Computed values

We ran r2SCAN+rVV10 on Ba2BiMgO6 (Fm-3m) and found that its computed band gap is 0.00 eV.